Relaxed structures from a DFT study of Ge on P's site at the B core of the 30° Shockley partial in BP (F-43m)

They can include metastable forms and reference structures, such as a clean host or a free molecule. Learned potentials proposed many of the starting structures, and made any amorphous part.

The defect in the dipole's cell (B288GeP287, charge -1), relaxed in r2SCAN:
576
Lattice="17.1489 -15.7539 0.7958 16.2748 15.7539 -0.6512 0 0 12.8304" pbc="T T T"
P 10.005 7.536 -0.247
B 11.877 8.188 -0.155
B 22.994 8.189 -0.196
P 13.769 4.908 -0.102
P 19.335 4.909 -0.083
B 15.624 5.56 -0.082
B 21.172 5.572 -0.125
P 15.607 7.525 -0.094
P 21.155 7.525 -0.135
B 17.461 8.176 -0.09
P 17.466 10.139 -0.069
P 11.892 10.166 -0.135
B 13.768 10.806 -0.076
B 19.317 10.79 -0.087
P 17.543 2.288 -0.014
B 13.817 2.943 -0.049
B 19.377 2.949 -0.039
P 13.817 12.775 -0.013
P 19.342 12.752 -0.036
B 15.69 13.429 0.011
P 10.334 -0.368 0.145
P 15.791 -0.333 0.085
B 12.126 0.313 0.074
B 17.62 0.324 0.066
B 10.366 -2.344 0.242
B 21.475 -2.281 0.212
P 23.427 -5.563 0.363
B 8.578 -5.027 0.378
P 8.58 -3.116 0.373
Ge 25.3 -2.849 0.384
P 6.719 -5.63 0.468
B 25.29 -4.941 0.451
B 4.906 -2.349 0.572
B 27.288 -2.23 0.745
P 4.957 -0.354 0.704
B 3.175 0.331 0.787
P 32.965 -0.337 0.925
B 31.151 0.335 0.969
P 3.363 2.309 0.957
B 5.263 2.951 1.032
P 27.386 -0.281 1.102
P 5.304 4.921 1.101
B 27.6 3.025 1.23
P 27.619 4.965 1.257
B 7.186 5.551 1.256
B 9.075 8.203 1.332
P 9.143 2.24 1.43
P 25.769 2.389 1.413
P 10.962 4.899 1.424
B 23.934 5.608 1.374
P 23.923 7.547 1.38
B 11.002 2.928 1.489
B 22.141 2.968 1.505
P 16.559 4.906 1.532
P 22.105 4.926 1.465
B 12.824 5.561 1.482
B 18.405 5.56 1.521
P 12.813 7.532 1.465
P 18.386 7.52 1.509
B 14.677 8.181 1.505
B 20.231 8.173 1.481
P 14.688 10.149 1.528
P 20.231 10.127 1.498
B 16.551 10.8 1.545
P 7.673 -0.543 1.598
B 20.405 0.333 1.641
P 14.762 2.287 1.581
P 20.317 2.296 1.565
B 16.605 2.943 1.578
P 16.592 12.766 1.603
B 18.448 13.423 1.595
B 16.823 -12.771 1.746
P 13.025 -0.343 1.712
P 18.575 -0.329 1.672
P 24.07 -0.279 1.684
B 9.383 0.291 1.715
B 14.855 0.323 1.68
P 14.967 -13.434 1.754
P 16.867 -10.807 1.805
B 18.728 -10.154 1.823
P 18.745 -8.186 1.847
B 15.035 -7.529 1.843
P 15.021 -5.57 1.832
B 16.865 -4.913 1.821
P 11.289 -2.98 1.847
P 16.823 -2.95 1.775
B 13.112 -2.306 1.788
B 18.665 -2.294 1.772
B 13.186 -10.139 1.854
P 13.19 -8.185 1.871
B 20.607 -7.535 1.888
P 20.606 -5.561 1.871
B 11.319 -4.939 1.886
B 22.466 -4.899 1.928
P 22.434 -2.92 1.876
P 24.353 -8.212 2.029
B 9.497 -7.563 1.968
P 9.491 -5.622 1.974
B 7.649 -2.438 1.964
B 24.247 -2.208 1.982
B 25.766 0.529 1.988
P 26.228 -5.565 2.09
B 5.799 -4.983 2.095
P 5.811 -3.039 2.127
B 28.114 -4.921 2.251
P 28.173 -2.943 2.321
B 6.027 0.294 2.278
B 30.067 -2.318 2.406
P 2.266 -0.343 2.373
B 0.45 0.331 2.418
P 30.247 -0.333 2.562
B 28.474 0.351 2.638
P 6.213 2.258 2.627
P 28.517 2.338 2.779
B 8.13 2.867 2.941
P 8.132 4.869 2.904
B 26.699 5.618 2.883
B 24.839 3.115 2.978
P 24.84 5.014 2.972
B 10.007 5.544 2.995
P 10.006 7.532 2.964
B 23.001 8.181 3.011
P 11.96 2.275 3.141
P 23.052 2.341 3.118
P 13.767 4.906 3.106
P 19.339 4.908 3.124
B 15.622 5.56 3.126
B 21.178 5.57 3.082
P 15.607 7.525 3.113
P 21.158 7.524 3.072
B 11.877 8.189 3.055
B 17.462 8.177 3.117
P 17.47 10.141 3.138
P 11.889 10.168 3.072
B 13.766 10.807 3.136
B 19.323 10.793 3.12
B 23.086 0.372 3.221
P 17.549 2.288 3.192
B 13.812 2.941 3.161
B 19.384 2.947 3.167
P 13.819 12.775 3.204
P 19.358 12.757 3.169
B 15.688 13.429 3.228
P 17.726 -13.438 3.338
P 15.807 -0.332 3.289
P 21.303 -0.315 3.282
B 12.067 0.313 3.303
B 17.638 0.325 3.269
B 14.075 -12.757 3.386
B 19.599 -12.776 3.364
P 14.103 -10.799 3.437
P 19.65 -10.81 3.428
B 15.951 -10.146 3.42
P 15.961 -8.184 3.442
B 17.813 -7.531 3.447
P 17.802 -5.567 3.435
B 14.09 -4.919 3.436
P 14.05 -2.959 3.393
P 19.605 -2.947 3.406
B 15.883 -2.296 3.368
B 21.444 -2.283 3.424
P 10.232 -0.375 3.374
B 21.524 -10.166 3.488
P 10.427 -8.2 3.547
P 21.545 -8.189 3.508
B 12.266 -7.536 3.487
P 12.253 -5.583 3.478
B 19.654 -4.913 3.455
B 10.351 -2.331 3.453
B 23.417 -7.538 3.599
P 23.422 -5.548 3.565
B 8.553 -4.962 3.591
B 25.295 -4.866 3.646
P 8.54 -3.002 3.589
P 25.291 -2.863 3.603
P 6.717 -5.625 3.677
B 4.939 -2.352 3.778
B 27.234 -2.264 3.913
P 5.077 -0.373 3.886
B 25.801 0.532 3.874
B 3.248 0.322 3.965
P 27.481 -0.295 4.186
P 32.945 -0.337 4.157
B 31.127 0.335 4.205
P 3.376 2.303 4.156
B 5.27 2.942 4.228
P 5.309 4.918 4.303
B 27.615 3.032 4.408
P 25.793 2.389 4.476
P 27.624 4.969 4.457
B 7.19 5.55 4.461
B 9.069 8.213 4.531
P 9.118 2.229 4.646
P 10.957 4.893 4.634
B 23.933 5.61 4.607
P 23.923 7.549 4.604
B 10.99 2.918 4.7
B 22.135 2.975 4.725
P 16.56 4.906 4.738
P 22.101 4.93 4.684
B 12.822 5.557 4.691
B 18.405 5.56 4.727
P 12.812 7.529 4.672
P 18.385 7.519 4.716
B 14.677 8.178 4.713
B 20.23 8.172 4.688
P 14.69 10.146 4.735
P 20.228 10.125 4.707
P 24.18 -0.269 4.762
P 14.765 2.287 4.785
P 20.312 2.297 4.782
B 16.606 2.943 4.783
B 16.553 10.798 4.752
P 16.598 12.764 4.808
B 18.456 13.423 4.798
P 13.042 -0.343 4.9
P 18.564 -0.329 4.897
B 14.864 0.323 4.874
B 20.387 0.332 4.872
P 14.962 -13.433 4.968
B 16.82 -12.77 4.959
P 16.866 -10.806 5.015
B 18.727 -10.152 5.032
P 15.02 -5.57 5.041
B 16.864 -4.913 5.03
P 11.292 -2.981 5.047
P 16.818 -2.951 4.987
B 13.115 -2.306 4.989
B 18.656 -2.294 4.985
B 9.275 0.279 4.984
B 13.188 -10.136 5.058
P 13.192 -8.184 5.079
P 18.745 -8.184 5.055
B 15.035 -7.529 5.051
B 20.609 -7.532 5.096
P 20.605 -5.559 5.078
B 11.321 -4.939 5.087
B 22.468 -4.896 5.135
P 22.441 -2.919 5.066
B 24.313 -2.229 5.12
P 24.353 -8.21 5.236
B 9.498 -7.564 5.165
P 9.492 -5.624 5.162
P 26.228 -5.545 5.302
B 5.794 -4.987 5.307
B 7.624 -2.431 5.261
P 5.798 -3.046 5.353
B 28.11 -4.915 5.463
P 28.142 -2.936 5.534
B 30.042 -2.309 5.609
P 2.296 -0.344 5.56
B 0.479 0.331 5.609
B 5.913 0.312 5.551
P 7.613 -0.539 5.664
P 30.159 -0.323 5.794
P 6.189 2.271 5.849
B 28.314 0.361 5.874
P 28.468 2.338 5.989
P 8.127 4.874 6.114
B 26.704 5.608 6.089
B 8.12 2.876 6.152
B 24.901 2.963 6.176
P 24.872 4.934 6.175
B 10.004 5.548 6.2
P 10.004 7.539 6.168
B 22.994 8.189 6.219
P 11.97 2.274 6.344
P 23.081 2.316 6.314
P 13.77 4.907 6.313
P 19.334 4.91 6.332
B 15.624 5.56 6.333
B 21.17 5.575 6.29
P 15.607 7.524 6.321
P 21.154 7.527 6.28
B 11.877 8.189 6.26
B 17.461 8.175 6.325
P 17.467 10.138 6.346
P 11.891 10.166 6.279
B 13.768 10.806 6.339
B 19.318 10.789 6.328
B 23.227 0.36 6.398
P 17.542 2.289 6.401
B 13.817 2.943 6.367
B 19.376 2.95 6.376
P 13.814 12.774 6.402
P 19.345 12.752 6.38
B 15.69 13.43 6.426
P 17.736 -13.438 6.542
P 15.789 -0.333 6.5
P 21.376 -0.318 6.468
B 12.127 0.312 6.489
B 17.618 0.325 6.48
B 14.052 -12.767 6.596
B 19.607 -12.778 6.566
P 14.094 -10.804 6.646
P 19.653 -10.811 6.633
B 15.946 -10.15 6.628
P 17.803 -5.566 6.642
B 14.086 -4.919 6.644
P 14.043 -2.958 6.602
P 19.616 -2.944 6.607
B 15.875 -2.297 6.576
B 21.469 -2.282 6.626
P 10.334 -0.368 6.56
B 21.527 -10.169 6.694
P 15.96 -8.186 6.65
P 21.546 -8.191 6.715
B 12.263 -7.537 6.695
B 17.813 -7.531 6.655
P 12.248 -5.583 6.687
B 19.657 -4.911 6.662
B 10.367 -2.345 6.657
P 10.421 -8.199 6.755
B 23.417 -7.538 6.807
P 23.419 -5.547 6.776
B 8.579 -5.027 6.793
P 8.58 -3.116 6.788
P 25.291 -2.859 6.818
P 6.72 -5.63 6.883
B 25.291 -4.864 6.863
B 4.908 -2.349 6.987
B 27.211 -2.254 7.144
P 4.957 -0.354 7.119
B 3.176 0.331 7.202
P 32.965 -0.337 7.341
B 31.15 0.335 7.385
P 3.363 2.309 7.372
B 5.263 2.951 7.447
P 27.367 -0.283 7.505
P 5.305 4.922 7.516
B 27.6 3.024 7.644
P 27.619 4.965 7.672
B 7.187 5.552 7.671
B 9.07 8.211 7.738
P 9.143 2.239 7.845
P 25.768 2.395 7.826
P 10.962 4.897 7.837
B 23.934 5.609 7.789
P 23.923 7.548 7.795
B 11.002 2.926 7.903
B 22.139 2.972 7.918
P 16.559 4.906 7.947
P 22.103 4.928 7.879
B 12.824 5.561 7.897
B 18.405 5.56 7.936
P 12.813 7.533 7.88
P 18.386 7.52 7.925
B 14.677 8.181 7.92
B 20.231 8.174 7.897
P 14.688 10.148 7.943
P 20.231 10.127 7.913
P 7.674 -0.543 8.013
P 14.762 2.286 7.996
P 20.315 2.297 7.979
B 16.605 2.943 7.993
B 16.551 10.799 7.96
P 16.595 12.766 8.016
B 18.451 13.423 8.008
P 13.025 -0.344 8.127
P 18.573 -0.329 8.086
P 24.073 -0.274 8.081
B 9.383 0.29 8.13
B 14.854 0.323 8.096
B 20.402 0.333 8.055
P 14.967 -13.434 8.169
B 16.823 -12.771 8.161
P 16.867 -10.807 8.221
B 18.728 -10.154 8.238
P 15.021 -5.57 8.247
B 16.865 -4.914 8.237
P 16.82 -2.95 8.189
B 13.111 -2.307 8.204
B 18.66 -2.294 8.186
B 13.185 -10.139 8.269
P 13.19 -8.185 8.286
P 18.745 -8.186 8.262
B 15.034 -7.53 8.258
B 20.608 -7.535 8.304
P 20.602 -5.563 8.287
B 11.319 -4.939 8.301
B 22.463 -4.901 8.346
P 11.288 -2.98 8.263
P 22.43 -2.927 8.278
B 24.289 -2.237 8.329
P 24.353 -8.21 8.445
B 9.497 -7.563 8.383
P 9.491 -5.622 8.389
B 7.65 -2.439 8.38
B 25.761 0.537 8.401
P 26.23 -5.548 8.515
B 5.799 -4.983 8.51
P 5.812 -3.039 8.542
B 28.115 -4.921 8.669
P 28.152 -2.947 8.741
B 6.028 0.294 8.693
B 30.057 -2.315 8.81
P 2.266 -0.343 8.788
B 0.45 0.331 8.834
P 30.242 -0.334 8.975
P 6.213 2.258 9.042
B 28.462 0.337 9.055
P 28.512 2.332 9.193
P 8.132 4.869 9.319
B 26.699 5.617 9.298
B 8.13 2.867 9.355
B 24.838 3.115 9.393
P 24.84 5.015 9.387
B 10.007 5.543 9.404
P 10.007 7.53 9.373
B 23.001 8.181 9.427
P 23.052 2.339 9.523
P 13.767 4.906 9.521
P 19.339 4.908 9.539
B 15.622 5.56 9.541
B 21.178 5.57 9.497
P 15.607 7.525 9.528
P 21.158 7.524 9.488
B 11.877 8.189 9.469
B 17.461 8.177 9.532
P 11.888 10.17 9.494
B 13.767 10.807 9.549
B 19.323 10.793 9.535
B 23.084 0.368 9.626
P 11.96 2.275 9.556
P 17.549 2.288 9.608
B 13.812 2.941 9.576
B 19.384 2.947 9.582
P 17.47 10.141 9.553
P 13.819 12.775 9.611
P 19.358 12.757 9.584
B 15.689 13.429 9.635
P 15.807 -0.332 9.704
P 21.3 -0.316 9.693
B 12.067 0.313 9.718
B 17.638 0.325 9.684
P 17.726 -13.438 9.754
B 14.073 -12.761 9.8
B 19.599 -12.776 9.779
P 19.65 -10.81 9.843
B 15.95 -10.148 9.835
P 14.05 -2.959 9.809
P 19.606 -2.948 9.812
B 15.883 -2.296 9.783
B 21.445 -2.283 9.834
P 10.232 -0.374 9.79
P 14.101 -10.801 9.852
B 21.524 -10.166 9.904
P 15.961 -8.185 9.857
P 21.545 -8.19 9.924
B 12.266 -7.536 9.902
B 17.813 -7.532 9.862
P 12.253 -5.583 9.893
P 17.802 -5.567 9.85
B 14.09 -4.919 9.851
B 19.654 -4.913 9.871
B 10.351 -2.33 9.869
P 10.427 -8.2 9.962
B 23.416 -7.538 10.015
P 23.421 -5.548 9.985
B 8.554 -4.962 10.006
P 8.54 -3.002 10.005
P 25.29 -2.865 10.013
P 6.717 -5.625 10.092
B 25.294 -4.868 10.074
B 4.939 -2.352 10.193
B 27.231 -2.267 10.34
P 5.077 -0.373 10.301
B 25.793 0.531 10.289
B 3.248 0.321 10.38
P 27.471 -0.299 10.609
P 32.943 -0.337 10.57
B 31.124 0.335 10.619
P 3.375 2.302 10.571
B 5.27 2.942 10.643
P 5.308 4.917 10.719
B 27.613 3.031 10.823
P 25.791 2.388 10.892
P 27.623 4.968 10.872
B 7.189 5.549 10.875
B 9.076 8.203 10.936
P 10.956 4.894 11.047
B 23.933 5.609 11.023
P 23.923 7.548 11.02
P 9.117 2.23 11.061
B 10.989 2.919 11.114
B 22.138 2.968 11.139
P 22.103 4.926 11.097
B 12.822 5.557 11.105
B 18.405 5.56 11.142
P 12.811 7.529 11.087
P 18.385 7.519 11.131
B 14.677 8.179 11.127
B 20.23 8.172 11.103
P 20.228 10.125 11.122
P 24.161 -0.264 11.16
P 14.765 2.287 11.2
P 20.313 2.296 11.196
B 16.607 2.943 11.199
P 16.56 4.906 11.153
P 14.69 10.147 11.15
B 16.553 10.799 11.166
P 16.596 12.764 11.221
B 18.454 13.423 11.212
P 13.042 -0.342 11.315
P 18.566 -0.33 11.312
B 14.865 0.323 11.29
B 20.389 0.332 11.288
P 14.961 -13.434 11.383
B 16.82 -12.771 11.374
P 16.865 -10.806 11.43
B 18.726 -10.152 11.447
B 16.865 -4.914 11.446
P 16.822 -2.951 11.401
B 13.115 -2.306 11.405
B 18.663 -2.294 11.399
B 9.274 0.279 11.399
B 13.188 -10.137 11.473
P 13.192 -8.184 11.494
P 18.745 -8.184 11.471
B 15.035 -7.529 11.466
B 20.608 -7.533 11.512
P 15.021 -5.57 11.456
P 20.609 -5.558 11.495
B 11.321 -4.939 11.503
P 11.292 -2.981 11.463
P 22.436 -2.911 11.466
B 24.267 -2.196 11.469
B 9.498 -7.564 11.58
P 9.492 -5.624 11.578
B 22.472 -4.894 11.553
P 24.354 -8.212 11.652
P 26.227 -5.565 11.728
B 5.793 -4.987 11.722
B 7.623 -2.431 11.677
P 5.798 -3.046 11.768
B 28.107 -4.913 11.884
P 28.159 -2.929 11.963
B 30.054 -2.312 12.013
P 2.295 -0.344 11.974
B 0.478 0.33 12.023
B 5.912 0.312 11.966
P 7.613 -0.538 12.079
P 30.158 -0.326 12.208
B 28.314 0.364 12.293
P 6.188 2.271 12.264
P 28.469 2.339 12.404
P 8.127 4.874 12.529
B 26.704 5.607 12.504
B 8.12 2.876 12.568
B 24.902 2.961 12.594
P 24.872 4.933 12.591
B 10.004 5.548 12.616
P 23.082 2.31 12.731
B 23.228 0.355 12.816
P 11.969 2.276 12.759
P 21.378 -0.319 12.884
P 17.734 -13.439 12.957
B 14.052 -12.766 13.01
B 19.605 -12.78 12.981
P 19.651 -10.815 13.048
B 15.946 -10.149 13.043
P 14.045 -2.958 13.017
P 19.623 -2.943 13.023
B 15.878 -2.297 12.992
P 14.094 -10.803 13.061
B 21.522 -10.174 13.109
P 15.96 -8.185 13.065
P 21.543 -8.199 13.13
B 12.263 -7.538 13.11
B 17.814 -7.531 13.07
P 12.248 -5.583 13.102
P 17.805 -5.565 13.058
B 14.086 -4.919 13.06
B 19.659 -4.91 13.078
P 10.421 -8.199 13.17
B 23.405 -7.547 13.221
